Q: What does r2SCAN+rVV10 give for the reaction Al-O + NH3 → Al-NH2 + H-O of one molecule with one Al-O bond in amorphous Zr2Al2O7 (at one 1.78 Å bond picked as typical, with the attacked Al bonded to 5 O, and the leaving O to 2 Al and 1 Zr at angles of 95° and 136° to the bond) (remark: a learned potential made the glass; other bonds change too; includes a lasting rearrangement of the glass)?
A: The zero-point correction to the energy of the molecule beside the bond before it reacts (relative to the free gas and the empty glass) is 0.20 eV.

Task: estimate the HSE06 on r2SCAN geometries result for a Ga atom (bonded to 4 O; 2.73 Å from the defect) at interstitial H (charge +1; as a hydroxyl; nearest metals Zn at 2.3 Å, Ga at 2.4 Å, Ga at 2.7 Å, Zn at 2.8 Å and Zn at 3.2 Å) in amorphous In-Ga-Zn oxide (In:Ga:Zn = 1:1:4) (remark: such values missed their lab check; a learned potential made the glass; includes a lasting rearrangement of the glass).
Answer: quadrupole coupling C_Q of ⁷¹Ga 33.8 MHz